Computed values

amorphous InGaZnO4 cooled from the melt at 270 K/ps, O atom (bonded to 2 In and 2 Ga at 1.85 to 2.48 Å), pristine, quenched model 6; HSE06 on r2SCAN geometries (remark: such values missed their lab check; a learned potential made the glass); electric quadrupole coupling constant C_Q of the O-17 nucleus -2.18 MHz